Simulation summary

According to r²SCAN, PdRh2Te4 in No. 12 has a modulus of elasticity in shear of 30.7 GPa, an E-modulus of 81.6 GPa, a Poisson's ratio σ of 0.33, a theoretical density of 8.49 g/cm^3, a bulk modulus under hydrostatic loading of 77.3 GPa and a Ranganathan–Ostoja-Starzewski anisotropy index of 0.25.
According to r²SCAN, CaAg2InS4 in No. 121 has a modulus of elasticity in shear of 15.8 GPa, an E-modulus of 43.3 GPa, a Poisson's ratio σ of 0.37, a theoretical density of 4.69 g/cm^3, a bulk modulus under hydrostatic loading of 53.8 GPa and a Ranganathan–Ostoja-Starzewski anisotropy index of 3.8.